| Compound | Symmetry | System | Method | Remark | Electronic DOS in a window of about ±0.2 eV centered on the Fermi energy [states/eV per atom] | Degree of spin polarisation around E_F [%] | Largest atomic spin magnetic moment [μB] |
|---|---|---|---|---|---|---|---|
| Fe₂NiO₃ | I4/mmm, no. 139 | (001) facet, 19.5 Å thick layer | DFT (PBE) | doubtful | 0.659 | -75.71 | 3.432 |